DFT results

With r²SCAN+U, we obtain for CsCeMnCl7 in P42/mmc a bulk modulus B of 18 GPa. With r²SCAN+U+rVV10, we obtain for MnF2 (manganese fluoride) in Pa-3, #205 a largest site-resolved magnetic moment of 4.28 Bohr magnetons, a magnetization of 0.00 T and an energy advantage of parallel spin alignment over the best alternative arrangement of -15 meV per magnetic atom. In the lab, MnF2 (rutile, P42/mnm) shows an ordered moment of 4.98 μB (for Mn, extrapolated to 0 K). With HSE06+D3, we obtain for Ti8OsCu2Te (titanium osmium copper telluride) in P2/c, #13 a volume of 15.1 Å³ per atom. Calculations on Ba2AlIO6 in Fm-3m with r²SCAN yield a rigidity modulus of 87 GPa and a modulus of elasticity in tension of 220 GPa. Calculations on Al2IrO6 (aluminum iridium oxide) in P42/mnm, #136 with r²SCAN yield a largest site-resolved magnetic moment of 0.34 Bohr magnetons, a magnetization of 0.00 T and an energy advantage of parallel spin alignment over the best alternative arrangement of -13 meV per magnetic atom. With r²SCAN+rVV10, we obtain for intermetallic Ta3Bi5 in P21/m, #11 a theoretical density of 11.53 g/cm^3, a ΔE vs. competing phases of 20 meV per atom, a cohesive energy of 4.70 eV per atom and a Fermi-level density of states of 0.50 per eV per atom. Calculations on CoSnO4 in P2/m with r²SCAN+U+rVV10 yield a largest site-resolved magnetic moment of 0.95 Bohr magnetons, a magnetization of 0.00 T and an energy advantage of parallel spin alignment over the best alternative arrangement of -8 meV per magnetic atom. With r²SCAN, we obtain for SrPbTc2O6 (strontium lead technetium oxide) in R32, #155 a theoretical density of 7.79 g/cm^3, a ΔE vs. competing phases of 6 meV per atom and a cohesive energy of 5.38 eV per atom. With r²SCAN+U+rVV10, we obtain for TlNiInI6 in P312 a theoretical density of 5.45 g/cm^3 and a ΔE vs. competing phases of 59 meV per atom. Calculations on ThCu5Sb3 in Pm with r²SCAN+rVV10 yield a net magnetization of 0.00 Bohr magnetons per atom. With r²SCAN, we obtain for Zr2RuO6 in Pc a formation energy of -2.84 eV per atom. Calculations on the (0001) surface of Pd3Sn2Se2 in R-3m with r²SCAN+rVV10 yield an electron work function of 4.82 eV. Calculations on the (112) surface plane of Zr4RuSi4 (zirconium ruthenium silicide) in C2/m, #12 with r²SCAN yield an electron work function of 4.25 eV. With r²SCAN+U, we obtain for Ac2Cu2O5 (actinium copper oxide) in Pbam, #55 a bulk modulus B of 144 GPa. Calculations on FeCrTe5 (iron chromium telluride) in P21/c, #14 with r²SCAN+rVV10 yield a theoretical density of 6.74 g/cm^3, a ΔE vs. competing phases of 39 meV per atom and a Fermi-level density of states of 0.12 per eV per atom. Calculations on Cu4O3 (copper oxide) in I41/amd, #141 with r²SCAN+U yield a spin-spiral energy gain over the lowest collinear state of 0.0 meV per magnetic atom, a magnitude of the spin-spiral wave vector q of 0 ° per nm and a departure from collinearity between the closest mutually rotated neighbouring moments in the spiral of 0.00 deg. Calculations on Ba2C (barium carbide) in C2/m, #12 with r²SCAN yield a theoretical density of 4.15 g/cm^3, a cohesive energy of 3.43 eV per atom and a Fermi-level density of states of 0.232 per eV per atom. With GGA-PBEsol, we obtain for intermetallic V4Pd5Cu in P4/m, #83 a net magnetization of 0.00 Bohr magnetons per atom. Calculations on Sr3Co2O5(OH)2·2H2O in C2, #5 with r²SCAN+U+rVV10 yield a rigidity modulus of 28 GPa and a modulus of elasticity in tension of 73 GPa. With r²SCAN, we obtain for PdFeAs2Se2 in P21, #4 a rigidity modulus of 85 GPa and a modulus of elasticity in tension of 208 GPa. With r²SCAN, we obtain for intermetallic Fe3Pd in Fm-3m, #225 a rigidity modulus of 68 GPa and a modulus of elasticity in tension of 180 GPa. Calculations on In2BaGe6As2 in R-3m, #166 with r²SCAN yield a theoretical density of 5.51 g/cm^3, a ΔE vs. competing phases of 34 meV per atom, a cohesive energy of 3.59 eV per atom and a Fermi-level density of states of 0.01 per eV per atom. With r²SCAN, we obtain for La2Ge2VN5 in Amm2, #38 a volume of 15.2 Å³ per atom. Calculations on Fe2Ga2Ge3 (iron gallium germanide) in C222, #21 with r²SCAN yield a theoretical density of 6.23 g/cm^3, a ΔE vs. competing phases of 59 meV per atom, a cohesive energy of 3.81 eV per atom and a Fermi-level density of states of 0.31 per eV per atom. With GGA-PBEsol, we obtain for the (0001) surface plane of Nb33B6N14 in P321, #150 a surface energy per unit area of 2.87 J m-2. Calculations on the (01-2) surface plane of intermetallic Sc2Fe in P-1, #2 with r²SCAN yield a surface energy per unit area of 1.40 J m-2. Calculations on Cr3NiGe4 in R3 with r²SCAN yield a volume of 13.9 Å³ per atom. Calculations on Al3CrO6 (aluminum chromium oxide) in R-3, #148 with r²SCAN+U yield a volume of 8.8 Å³ per atom. Calculations on the (100) surface plane of intermetallic ScFeGa3 in Pm-3m, #221 with r²SCAN yield a surface energy per unit area of 1.45 J m-2. Calculations on the (01-11) surface plane of Ra2Ba4Au3Sb3 (radium barium gold antimonide) in P-3m1, #164 with r²SCAN+rVV10 yield a surface energy per unit area of 0.56 J m-2. With r²SCAN, we obtain for intermetallic Lu2Fe3Ru in P63/mmc, #194 a volume of 16.2 Å³ per atom. With r²SCAN+rVV10, we obtain for KSbS2 in C2/c a rigidity modulus of 9 GPa and a modulus of elasticity in tension of 24 GPa.